Q: What does r²SCAN give for CSi₃ (Cm, #8)?
A: The average distance from C to its 4 nearest neighbors is 1.961 angstrom.

Task: estimate the r²SCAN result for SnCGeSi₅ (Pmm2, #25).
Answer: average distance from C to its 4 nearest neighbors 2.060 angstrom

Task: estimate the r²SCAN result for SiC3N4 (Pm).
Answer: average distance from C to its 4 nearest neighbors 1.540 angstrom and average distance from Si to its 4 nearest neighbors 1.728 angstrom

Task: estimate the r²SCAN result for SnPbGeCSi₈ (P1, #1).
Answer: average distance from C to its 4 nearest neighbors 2.083 angstrom